First-principles data

cubic BaSrScFeO6 (F-43m), on the lattice of BaSrScTiO6
functional: BLYP
maximum spin magnetic moment on a single atom: 2.226 μB

orthorhombic Li2InNiF8 (Cmmm)
functional: rev-vdW-DF2
remark: doubtful
CBM effective mass: 3.13 m_e

Au8In2Bi (P-1)
functional: OFR2
calculated band gap Eg: 0.00 eV

monoclinic WAs2 (C2/m), +0.8% biaxial strain in the (001) plane
functional: DFT (r2SCAN)
atomic volume: 17.2 Å^3/atom